Calculated properties

Crystal & Symmetry & Functional & Result \\
\hline
BiNa2Rb & No. 59 & r²SCAN+rVV10 & cell volume per atom 37.2 Å³ per atom \\
DyNa3Cl6 & No. 14 & r2SCAN & ε∞ 2.70 \\
GeH2·NH3·H2O & P21/c & the Bethe-Salpeter equation (on r²SCAN's bands) & total oscillator strength f_tot of the first bright exciton 5.62 per nm³; energy of the lowest singlet exciton relative to the lowest triplet 182.3 meV; first bright exciton's oscillator strength in its most strongly absorbed polarisation 16.9 per nm³; S1 exciton binding energy (BSE) 1.092 eV; first bright exciton energy above S1 0.000 meV; energy spacing from the lowest singlet exciton (S1) to the first nondark one 0.000 meV \\
MgBaGe & No. 129 & r2SCAN & formation energy per atom -0.64 eV per atom \\